When MgY₂NiAg (Cmmm) ((100) in-plane biaxial strain of +3%) is calculated with DFT-PBEsol, the longest distance from Ni to its first shell of neighbours is 3.175 Å and the strain normal to the (100) plane is -2.416 %. We ran DFT-PBEsol on ordered Hf₀.₅Zr₀.₅O₂ (Pc) ((001) in-plane biaxial strain of -2.4%) and found that its volume is 10.8 Å³/atom.